Calculated properties

Li2 N4 Zr3 (space group P-3m1, no. 164); r²SCAN; energy width ΔE of the transparent range above the lowest plasmon resonance: 0.13 eV; width of the photon-energy interval showing hyperbolic behaviour: 0.30 eV; C* (CIE L*C*h): 14; lightness index L*: 65; CIE a*: -11; yellowness (b*): 10